First-principles data

clinoenstatite (MgSiO3) [P21/c, monoclinic] by HSE06 hybrid DFT => calculated band gap 6.8 eV; vs experimental value: MgSiO3 (enstatite, Pbca): band gap 8.8 eV (300 K, normal-incidence specular reflectance)